Computed values

FeRhPdZn (space group F-43m) was studied in r2SCAN, where its volumetric mass density equals 10.1 g/cm^3.
HfSe (space group P6_3/mmc) was studied in r2SCAN, where its Hf 5d projected DOS at the Fermi level (states/eV per Hf atom) equals 0.48 and its Se 4p projected DOS at the Fermi level (states/eV per Se atom) equals 0.033.
SnGe2Te3 (space group Immm) was studied in r2SCAN+rVV10, where its volume equals 28.1 Å3/atom.
Ba2Al3Si2 (space group C2/m) was studied in r2SCAN, where its main component Vzz of the EFG tensor at Ba equals -3.38 ×10²¹ V/m², its ηQ(Ba) equals 0.58, its abs(CQ) for Ba equals 19.3 MHz, its highest-frequency Ba NQR line equals 10.2 MHz, its main component Vzz of the EFG tensor at Si equals -1.96 ×10²¹ V/m² and its ηQ(Si) equals 0.63.
Within r2SCAN, Tl2Ni2NpS4 (space group C2/m) is found to have a magnitude of the Ni spin magnetic moment with spin-orbit coupling of 0.82 μ_B and a magnitude of the Np spin magnetic moment with spin-orbit coupling of 2.85 μ_B.
LaMnAuGe2 (space group I-4m2) was studied in r2SCAN, where its La 5d projected DOS at the Fermi level (states/eV per La atom) equals 0.48, its La 4f projected DOS at the Fermi level (states/eV per La atom) equals 0.092, its Mn 3d projected DOS at the Fermi level (states/eV per Mn atom) equals 0.45, its Au 5d projected DOS at the Fermi level (states/eV per Au atom) equals 0.094, its Ge 4s projected DOS at the Fermi level (states/eV per Ge atom) equals 0.040 and its Ge 4p projected DOS at the Fermi level (states/eV per Ge atom) equals 0.21.
Within r2SCAN, Ca2MgScS4 (space group P2/m) is found to have an avg. Bader vol. (Ca) of 12.9 Å3, an avg. Bader vol. (Mg) of 5.8 Å3, an avg. Bader vol. (Sc) of 11.0 Å3 and an avg. Bader vol. (S) of 29.5 Å3.
Within r2SCAN, Ti4Zn3In (space group P4/mmm) is found to have an elastic stiffness C11 of 165 GPa, an elastic stiffness C12 of 92.1 GPa, an elastic stiffness C13 of 73.8 GPa, an elastic stiffness C33 of 185 GPa, an elastic stiffness C44 of 100 GPa and an elastic stiffness C66 of 81.7 GPa.
BiPtO3 (space group P2_1/m) was studied in r2SCAN, where its first-neighbor distance r(Pt–O) equals 1.99 angstrom and its first-neighbor distance r(Bi–O) equals 2.15 angstrom.
Within HSE06, K2NdP5O15 (space group Cc) (remark: 4f levels left out) is found to have a calculated energy gap of 7.22 eV.
Ba2RhIr (space group R3m) was studied in r2SCAN+rVV10, where its Ba 5d projected DOS at the Fermi level (states/eV per Ba atom) equals 0.37, its Rh 4d projected DOS at the Fermi level (states/eV per Rh atom) equals 0.99 and its Ir 5d projected DOS at the Fermi level (states/eV per Ir atom) equals 1.05.
Within r2SCAN, Fe3AlGe (space group R-3m) is found to have a plasma frequency of 1.31 eV, an rms electron group velocity at EF of 1.78 ×10⁵ m/s, a ρ0 × λ of 56.1 ×10⁻¹⁶ Ω m², a lowest free-carrier plasma energy of 1.31 eV, a maximum plasma energy ħω_p of 1.32 eV and an electrical resistivity times electron mean free path (ρ·λ) for transport along the best axis of 54.6 ×10⁻¹⁶ Ω m².
In the lab, FeMoO4Cl (P4/nmm) shows a Néel temperature of 70 K (tetragonal layered, approximate, neutron powder diffraction). Within r2SCAN+U, FeMoO4Cl (space group P4/nmm) is found to have a Néel transition temperature of 46 K, a T_ord (mean field) of 86 K, a paramagnetic Curie temperature θp of -99 K, a magnon bandwidth W of 9.3 meV, a maximum magnon velocity of 6.1 km s⁻¹ and a minimum spin-wave velocity of 2.5 km s⁻¹.
Experiment gives InSe (phase not stated) a formation enthalpy of -120 kJ/mol, or -0.622 eV/atom. monoclinic InSe (space group C2/m) was studied in r2SCAN+rVV10, where its E_f equals -0.64 eV/atom.
Gd3Mg2Au3Al (space group Amm2) was studied in r2SCAN, where its Gd 5d projected DOS at the Fermi level (states/eV per Gd atom) equals 0.98, its Gd 4f projected DOS at the Fermi level (states/eV per Gd atom) equals 0.048, its Au 5d projected DOS at the Fermi level (states/eV per Au atom) equals 0.070 and its Al 3p projected DOS at the Fermi level (states/eV per Al atom) equals 0.69.
Within r2SCAN, Ca3Pd7Ag2 (space group R-3m) is found to have a plasma frequency of 3.48 eV, an rms electron group velocity at EF of 4.99 ×10⁵ m/s, a ρ0 × λ of 21.5 ×10⁻¹⁶ Ω m², a lowest free-carrier plasma energy of 2.88 eV, a maximum plasma energy ħω_p of 3.74 eV and an electrical resistivity times electron mean free path (ρ·λ) for transport along the best axis of 18.9 ×10⁻¹⁶ Ω m².
Within HSE06, NaHfAsSe (space group R3m) is found to have a calculated energy gap of 0.98 eV.
Within r2SCAN, Sc8Ge3SbTe4 (space group R-3m) is found to have a K0 of 71 GPa.
Within r2SCAN, Zr3CoGa (space group C2/m) is found to have a n(Zr 4d) per atom summed over filled states of 3.1, a Zr 4d-band center vs. EF (occupied states) of -1.70 eV, a n(Co 3d) per atom summed over filled states of 7.9, a Co 3d-band center vs. EF (occupied states) of -2.21 eV, a n(Ga 4s) per atom summed over filled states of 1.1 and a Ga 4s-band center vs. EF (occupied states) of -6.66 eV.
MgPt2 (space group Cmcm) was studied in r2SCAN, where its Re(ε) at 633 nm equals -5.5 and its imaginary part of the relative permittivity at 633 nm equals 26.
Within r2SCAN+U shifted to the HSE06 gap, BaLaCuCoO5 (space group P4mm) is found to have a calculated offset of the absorption onset above the band gap of 0.33 eV, an E_onset (direct absorption, α = 10/μm) of 2.88 eV, an α at 589 nm (direct transitions only) of 0.00 per μm and an ideal PCE at 0.5 μm absorber thickness (direct transitions only) of 6.8 %.
CsTl2InCl6 (space group R-3) was studied in r2SCAN+rVV10, where its main component Vzz of the EFG tensor at In equals -0.35 ×10²¹ V/m², its ηQ(In) equals 0.00, its abs(CQ) for In equals 6.44 MHz, its highest-frequency In NQR line equals 1.07 MHz, its main component Vzz of the EFG tensor at Cl equals 10.1 ×10²¹ V/m² and its ηQ(Cl) equals 0.32.
CoFeGe2O6 (space group C2/c) was studied in r2SCAN+U, where its elastic stiffness C46 equals 13.5 GPa.
RbLiNpCl5 (space group C2/c) was studied in r2SCAN+rVV10, where its volume equals 30.5 Å3/atom.
Within r2SCAN, ZrRh2Si2 (space group I4/mmm) is found to have a density of electronic states at εF of 0.35 per eV per atom.
Within r2SCAN, AlTa3(PO4)6 (space group R3) is found to have a Pugh's ratio B/G of 1.87, a compressional wave velocity of 6.24 km s⁻¹, a speed of sound (transverse waves) of 3.49 km s⁻¹, a mean sound speed of 3.88 km s⁻¹, a Debye temperature (ΘD) of 482 K and a glass limit of κ_lat of 1.3 W m⁻¹ K⁻¹.
LuInO3 (space group P6_3cm) was studied in r2SCAN, where its K0 equals 166 GPa.
MgAgAl2 (space group Cmcm) was studied in r2SCAN, where its reflectance at 450 nm equals 72 %, its reflectance at 550 nm equals 63 %, its reflectance at 633 nm equals 64 % and its reflectance at 650 nm equals 64 %.
C7H6AuCl3N2 (space group Cc) was studied in r2SCAN, where its r2SCAN gap without SOC equals 1.92 eV.
MgSn2 (space group Fddd) was studied in r2SCAN, where its E_f equals 0.04 eV/atom.
Within r2SCAN, CoRu2Al3 (space group P4/mmm) is found to have a main component Vzz of the EFG tensor at Co of -2.71 ×10²¹ V/m², a ηQ(Co) of 0.90, an abs(CQ) for Co of 27.5 MHz, a highest-frequency Co NQR line of 5.39 MHz, a main component Vzz of the EFG tensor at Ru of -0.72 ×10²¹ V/m² and a ηQ(Ru) of 0.70.
Within r2SCAN, Y2MgCu3Ga4 (space group P-4m2) is found to have a n(Y 4d) per atom summed over filled states of 2.1, an Y 4d-band center vs. EF (occupied states) of -2.21 eV, a n(Cu 3d) per atom summed over filled states of 9.7, a Cu 3d-band center vs. EF (occupied states) of -3.39 eV, a n(Ga 4s) per atom summed over filled states of 1.2 and a Ga 4s-band center vs. EF (occupied states) of -6.56 eV.